Calculated properties

Pt7Ni2 in P-31m, +0.8% biaxial strain in the (11-20) plane / MEAM (force field) / energy relative to the unstrained cell 1.741 meV/atom / mean in-plane stress, positive in tension 2.424 GPa
MoSSe in Cm, +0.75% biaxial strain in the (100) plane / GFN1-xTB (tight binding) (remark: doubtful: it relaxed to a cell whose proportions differ from the given one's by over 8%) / energy relative to the unstrained cell 1.135 meV/atom / mean in-plane stress, positive in tension 1.265 GPa
trigonal AlF₆LiRb₂ in P3̄m1, trigonal, -2% biaxial strain in the (11-20) plane / PET-MAD-S 1.6 (machine-learned potential) / energy relative to the unstrained cell 3.035 meV/atom / mean in-plane stress, positive in tension -1.721 GPa
hexagonal lanthanum indate (LaInO₃) in P6₃/mmc, hexagonal, +2.4% biaxial strain in the (0001) plane, other dimensions held / PET-OMat-S (machine-learned potential) / energy relative to the unstrained cell 15.21 meV/atom / mean in-plane stress, positive in tension 5.974 GPa
orthorhombic Mg₂N₃P in Cmc2₁, orthorhombic, +1% uniaxial strain along [001] / BLYP / energy relative to the unstrained cell 0.480 meV/atom / uniaxial stress, positive in tension 1.497 GPa
rhombohedral PbSSeSn in R3m, rhombohedral, +2.4% biaxial strain in the (0001) plane / PBE0-1/3 / energy relative to the unstrained cell 4.603 meV/atom / mean in-plane stress, positive in tension 1.762 GPa
Al2TeSe4 in I4/m, -2% uniaxial strain along [110] / PBEsol+D3(BJ) / energy relative to the unstrained cell 1.805 meV/atom / uniaxial stress, positive in tension -1.224 GPa
Cs2P2SO5 in Imm2, -1% biaxial strain in the (001) plane / r²SCAN / energy relative to the unstrained cell 0.487 meV/atom / mean in-plane stress, positive in tension -0.330 GPa
rhombohedral magnesium telluride (MgTe) in R3m, rhombohedral, +1% biaxial strain in the (0001) plane / PBEsol+D3(BJ) / energy relative to the unstrained cell 1.189 meV/atom / mean in-plane stress, positive in tension 0.598 GPa
tetragonal BeCN₂ in I4̄m2, tetragonal, +4.5% biaxial strain in the (001) plane / r²SCAN / energy relative to the unstrained cell 20.10 meV/atom / mean in-plane stress, positive in tension 7.348 GPa
zinc blende beryllium selenide in F4̄3m, cubic, -0.5% biaxial strain in the (001) plane / GFN1-xTB (tight binding) / energy relative to the unstrained cell 0.444 meV/atom / mean in-plane stress, positive in tension -0.855 GPa
bcc tungsten, -0.5% uniaxial strain along [111] / PET-OMat-S (machine-learned potential) / energy relative to the unstrained cell 0.439 meV/atom / uniaxial stress, positive in tension -1.792 GPa
monoclinic MgPbSn₂Te₄ in P2/m, monoclinic, +1.5% biaxial strain in the (001) plane / PET-MAD-S 1.6 (machine-learned potential) / energy relative to the unstrained cell 2.574 meV/atom / mean in-plane stress, positive in tension 0.857 GPa
trigonal Ba₃HfO₉TiZr in P3m1, trigonal, +2% biaxial strain in the (0001) plane, other dimensions held / GGA-PBEsol / energy relative to the unstrained cell 13.31 meV/atom / mean in-plane stress, positive in tension 7.396 GPa
wurtzite Si₀.₅Ge₀.₅, +2.4% biaxial strain in the (0001) plane, other dimensions held / r²SCAN / energy relative to the unstrained cell 15.85 meV/atom / mean in-plane stress, positive in tension 4.854 GPa
monoclinic Cs₄Cu₄SeTe₃ in Cm, monoclinic, -4.5% uniaxial strain along [100] / PET-OMAD-S (machine-learned potential) / energy relative to the unstrained cell 3.831 meV/atom / uniaxial stress, positive in tension -0.677 GPa
zinc blende ZnO, +1.6% biaxial strain in the (110) plane, other dimensions held / MACE-MPA-0 (machine-learned potential) / energy relative to the unstrained cell 5.614 meV/atom / mean in-plane stress, positive in tension 4.359 GPa
wurtzite silicon carbide, +2.4% uniaxial strain along [1-100] / rSCAN / energy relative to the unstrained cell 9.169 meV/atom / uniaxial stress, positive in tension 11.95 GPa
monoclinic AsIn₃S₃ in Cm, monoclinic, +4.5% uniaxial strain along [001] / MACE-MPA-0+D3(BJ) (machine-learned potential) / energy relative to the unstrained cell 7.160 meV/atom / uniaxial stress, positive in tension 1.817 GPa
chalcopyrite zinc germanium arsenide, -1% uniaxial strain along [100] / r²SCAN / energy relative to the unstrained cell 0.557 meV/atom / uniaxial stress, positive in tension -0.786 GPa
delafossite CuO₂Y in R3̄m, rhombohedral, +4.5% shear strain between [11-20] and [1-100] / PET-OMat-S+D3(BJ) (machine-learned potential) / energy relative to the unstrained cell 6.565 meV/atom / shear stress 2.908 GPa
rhombohedral MgN₂Zr in R3̄m, rhombohedral, -1% biaxial strain in the (0001) plane / MACE-MPA-0+D3(BJ) (machine-learned potential) / energy relative to the unstrained cell 3.437 meV/atom / mean in-plane stress, positive in tension -4.963 GPa
cubic Mg₆O₈Ti in Fm3̄m, cubic, +1.5% uniaxial strain along [001], other dimensions held / MS1 / energy relative to the unstrained cell 1.502 meV/atom / uniaxial stress, positive in tension 3.491 GPa
AlB2N3 in P3m1, +1% uniaxial strain along [11-20] / optPBE-vdW / energy relative to the unstrained cell 1.010 meV/atom / uniaxial stress, positive in tension 4.458 GPa
monoclinic Se₂Te in C2, monoclinic, +1.6% uniaxial strain along [010] / optPBE-vdW (remark: doubtful: it relaxed to a cell whose proportions differ from the given one's by over 8%) / energy relative to the unstrained cell 0.314 meV/atom / uniaxial stress, positive in tension 0.240 GPa
tetragonal BaBiFMg in P4/nmm, tetragonal, +2% biaxial strain in the (001) plane / PET-MAD-S 1.6 (machine-learned potential) / energy relative to the unstrained cell 3.839 meV/atom / mean in-plane stress, positive in tension 1.153 GPa
Lu2BiAsO8 in C2, -1.2% biaxial strain in the (001) plane / r²SCAN / energy relative to the unstrained cell 2.861 meV/atom / mean in-plane stress, positive in tension -3.204 GPa
open-framework silicon (Si24) in Cmcm, orthorhombic, +1.6% uniaxial strain along [010] / LDA / energy relative to the unstrained cell 3.030 meV/atom / uniaxial stress, positive in tension 2.862 GPa
monoclinic hafnium trisulfide (HfS₃) in P2₁/m, monoclinic, -4.5% uniaxial strain along [010], other dimensions held / optB88-vdW / energy relative to the unstrained cell 23.20 meV/atom / uniaxial stress, positive in tension -8.384 GPa
cubic aluminum nitride (AlN) in F4̄3m, cubic, +1% biaxial strain in the (001) plane / LDA / energy relative to the unstrained cell 1.757 meV/atom / mean in-plane stress, positive in tension 2.729 GPa
cubic Ba₂LuO₆P in Fm3̄m, cubic, +0.8% biaxial strain in the (001) plane / r2SCAN+rVV10+SOC / energy relative to the unstrained cell 1.609 meV/atom / mean in-plane stress, positive in tension 2.542 GPa
chalcopyrite CuBSe2 in I-42d, +1.5% uniaxial strain along [110] / GGA-PBEsol / energy relative to the unstrained cell 1.645 meV/atom / uniaxial stress, positive in tension 2.100 GPa